CdZn2Ge3As6 (C2) by PET-MAD-S 1.6 (machine-learned potential) -> Hill shear modulus 33.70 GPa, Young's modulus (Voigt–Reuss–Hill average) 85.90 GPa, highest Gamma-point phonon wavenumber of the calculated cell 271.7 cm^-1, ΔH_mix relative to ZnGeAs2 (P-4m2) and CdGeAs2 (P-4m2) 7.865 meV/atom, isotropic Poisson ratio (VRH) 0.275, polycrystalline longitudinal sound velocity 4.500 km/s
RuY2Si (Amm2) by PET-OMAD-S (machine-learned potential) -> Hill shear modulus 32.58 GPa, Young's modulus (Voigt–Reuss–Hill average) 86.99 GPa, isotropic Poisson ratio (VRH) 0.335, polycrystalline longitudinal sound velocity 4.673 km/s, isotropic aggregate VS 2.328 km/s, Debye temperature (elastic) 281.0 K
ordered RbMg0.5Hg0.5F3 (Fm-3m) by PET-MAD-S 1.6 (machine-learned potential) -> Hill shear modulus 23.88 GPa, Young's modulus (Voigt–Reuss–Hill average) 63.95 GPa, elastic constant C11 104.8 GPa, elastic constant C12 46.87 GPa, elastic constant C44 20.98 GPa, isotropic Poisson ratio (VRH) 0.339
In2Ir2B (Immm) by MACE-MPA-0 (machine-learned potential) -> Hill shear modulus 58.39 GPa, Young's modulus (Voigt–Reuss–Hill average) 155.6 GPa, isotropic Poisson ratio (VRH) 0.332, polycrystalline longitudinal sound velocity 4.260 km/s, isotropic aggregate VS 2.135 km/s, Debye temperature (elastic) 281.8 K
ordered HfPTe0.5Se0.5 (Imm2) by DFT (PBEsol) -> Hill shear modulus 80.46 GPa, Young's modulus (Voigt–Reuss–Hill average) 195.5 GPa, isotropic Poisson ratio (VRH) 0.215, polycrystalline longitudinal sound velocity 4.980 km/s, isotropic aggregate VS 3.000 km/s, Debye temperature (elastic) 367.8 K
In2Y2Se (R-3m) by DFT (PBEsol) -> Hill shear modulus 35.83 GPa, Young's modulus (Voigt–Reuss–Hill average) 91.35 GPa, elastic constant C11 136.3 GPa, elastic constant C12 48.47 GPa, elastic constant C13 48.94 GPa, elastic constant C33 72.93 GPa
ordered Zn0.5Hg0.5Se0.25Te0.75 (P3m1) by DFT-LDA -> Hill shear modulus 18.88 GPa, Young's modulus (Voigt–Reuss–Hill average) 50.54 GPa, elastic constant C11 76.82 GPa, elastic constant C12 41.30 GPa, elastic constant C13 33.99 GPa, elastic constant C33 97.89 GPa
AuNiIr4 (P4/mmm) by MACE-MPA-0 (machine-learned potential) -> Hill shear modulus 96.03 GPa, Young's modulus (Voigt–Reuss–Hill average) 256.9 GPa, elastic constant C11 496.9 GPa, elastic constant C12 157.8 GPa, elastic constant C13 195.9 GPa, elastic constant C33 318.5 GPa